[r2SCAN+rVV10] triclinic PdRuIr2Te8 (space group P-1): E_form = -0.3 eV per atom
[DFT (r2SCAN)] omeiite (OsAs2) (space group Pnnm), (001) surface: surface formation energy = 1.7 J/m2
[DFT (PBEsol)] cubic Sc2PdSn (space group Fm-3m): net spin moment = 0.0 Bohr magnetons per atom
[r2SCAN+D4] tetragonal Ta3Se2 (space group I4/mmm): bulk modulus = 73 GPa
[DFT (r2SCAN)] tetragonal Ba2Y2Sc6In4O3 (space group I4/mmm): D_calc = 5.26 g/cm3, energy above the lowest-energy combination of other phases = 56 meV atom⁻¹, cohesive energy = 4.66 eV per atom, density of states at the Fermi level = 0.28 per eV per atom
[HSEsol] monoclinic Mg16CuGe16Sb31 (space group P2): theoretical E_g = 0.6 eV
[r2SCANh] RbZr2N3 (space group P-3m1): volume per atom = 15 Å³/atom
[r2SCAN+U] cubic Cd2Ta2O7 (space group Fd-3m): bulk modulus = 174 GPa
[DFT (r2SCAN)] CaPdO2 (space group P4/mmm): volume per atom = 13 Å³/atom
[r2SCAN+rVV10] hexagonal K2Hg (space group P63/mmc), (10-12) facet: vacuum work function = 2.1 eV
[r2SCAN+rVV10] triclinic BeHf4Zr2Cl12 (space group P1), neutral chlorine vacancy (V_Cl): vacancy-induced change in total magnetic moment = 1 μ_B
[DFT (r2SCAN)] tetragonal BaAg2SiS4 (space group I-42m): E_form = -1.1 eV per atom